First-principles data

crystal & space group & theory & result \\
\hline
AuCu5 & P4/mmm & r²SCAN & imaginary part of the interband dielectric function at 3 eV 6.5; imaginary part of the interband dielectric function at 5 eV 6.2 \\
C20H24N4O8 & P-1 & r²SCAN+rVV10 & splitting of the top two valence bands 0.24 eV \\
Ni3Mg2Si & R-3m & r²SCAN & bare intraband plasma frequency ħω_p 3.77 eV; minimum unscreened plasma energy over polarizations 2.71 eV; ħω of the lowest plasmon 17.42 eV; quasi-static Q_LSPR (−ε_1/ε_2) at 633 nm 0.62; α_s (opaque sample) 37 %; visible light transmittance of a 10 nm film 30 % \\
GaCoIr2 & Fm-3m & r²SCAN & density 16 g/cm³ \\
In8As7P & F-43m & r²SCAN+rVV10 & effective mass of electrons 0.03 m0 \\
Bi3PtBa2 & Fmmm & r²SCAN+rVV10 & Bader volume averaged over Ba sites 29.7 Å³; Bader volume averaged over Pt sites 33.2 Å³; Bader volume averaged over Bi sites 39.9 Å³ \\
Dy3Si3O10F & P21/c & r²SCAN & density of states effective mass for electrons 0.51 m0; effective density of states in the conduction band at 300 K 9.2e+18 cm⁻³; energy difference between the first and second conduction bands 0.43 eV; hole effective mass 7.8 m0; hole density-of-states effective mass 11 m0; valence band effective density of states N_v at 300 K 8.8e+20 cm⁻³ \\
MnKBr2F & P4/mmm & r²SCAN+U+rVV10 & electron effective mass in the ab plane 0.32 m0; electron effective mass m_e* along the c direction 0.58 m0 \\